First-principles data

Q: What does optB88-vdW//rev-vdW-DF2 give for the reaction Ti(N(CH3)2)4* → Ti(N(CH3)2)3* + N(CH3)2* on Si-terminated C54-TiSi2(111) precovered with 8.8 Si per nm² (cell cross-section 1.82 nm^2) (remark: the same calculation in rev-vdW-DF2 missed its lab check on clean surfaces' barriers; the barrier may be far too high, as the path may not begin at the reactant's lowest pose; the search may have missed a lower arrangement of the layer; the clean surface was searched harder than the layer; DFT didn't follow the whole path; it binds differently on the clean surface; the clean surface's cell may differ in width)?
A: The transition-state destabilisation relative to the clean surface, both energies referenced to the gas (positive = less stable) is 0.64 eV.

Q: What does r2SCAN-D4//ωB97X-D3(BJ) give for gaseous Zr(OMe)3(SMe) (name: (methanethiolato)trimethoxozirconium) (remark: not checked against measurements; the ion is at best metastable)?
A: The vertical detachment energy (VDE) of the anion is 1.14 eV.

Task: estimate the rev-vdW-DF2 result for the reaction Ir(acac)(CO)* → Ir(acac)* + CO* on Ir(111) (acac: acetylacetonate) (remark: this method puts whole depositions too far uphill).
Answer: energy of reaction with all species adsorbed separately -0.04 eV

Task: estimate the r2SCAN+rVV10 result for the reaction O-InMe2* + O → O-InMe(CH2)* + OH (hydrogen abstraction by a radical; following O-H* + InMe3 → O-InMe2* + CH4; the grafted In is bonded to one O and one OH of the surface) on α-cristobalite SiO2(101) with 4.9 single silanols per nm² (1.63 nm² cell) (remark: charges from the smooth valence density).
Answer: Bader charge on the reacting C atom in the transition state -0.46 e, Bader charge on the reacting H atom in the transition state 0.26 e and Bader charge on the reacting O atom in the transition state -0.36 e

Q: What does DFT-r2SCAN give for an O atom (neighbours In at 2.04 Å (which has 6 O), In at 2.06 Å (5 O), In at 2.07 Å (3 O); 3.63 Å from the defect) at an O vacancy (charge 0; the missing O was bonded to 4 In; nearest metals In at 1.8 Å, In at 2.2 Å, In at 2.3 Å, In at 2.4 Å and Ga at 3.6 Å) in amorphous oxide of In and Ga in the atomic ratio 3:1 (remark: such values missed their lab check; a learned potential made the glass)?
A: The C_Q(¹⁷O) is 4.74 MHz and the η (EFG) is 0.58.

Q: What does r2SCAN-D4/SMD//B3LYP-D4 give for the aqueous cleavage of the Si-N bond of Si(SiH3)(NH2)2-NHSiH3 (a cluster model of silicon-rich nitride) by H3PO4 (extra explicit waters: 3, etchant: 1 M, mechanism: associative, path: alternative to the lowest found) (remark: this method missed its lab check; rough, as a constrained structure stands in for a saddle; ωB97M-V's Si-N barriers are far below those from measured etch rates)?
A: The Gibbs free energy barrier at 25 °C (largest rise from the reactants or any preceding minimum) is 59.0 kJ/mol.

Task: estimate the PBEsol on rescaled r2SCAN geometries (VASP) result for the Al vacancy at the antiphase boundary on (111) in cubic scandium trialuminide (Al₃Sc) in Pm3̄m, #221 (displacement vector 1/2[11̄0], relative to its bulk site) (remark: not checked against measurements).
Answer: E_seg (1.1 Å from the fault midplane, coordinated by 8 Al + 4 Sc) 0.288 eV and E_seg (1.1 Å from the fault midplane, coordinated by 9 Al + 3 Sc) -0.259 eV

Task: estimate the rev-vdW-DF2 result for c-CCCH(O)CHCH/Ru(101̄5).
Answer: d_min(O–Ru), adsorbate O to surface Ru 2.02 angstrom, d_min(C–Ru), adsorbate C to surface Ru 2.01 angstrom, internal O-C bond length of the adsorbate 1.44 angstrom, longest intra-adsorbate C-H bond length 1.11 angstrom and longest intra-adsorbate C-C bond length 1.54 angstrom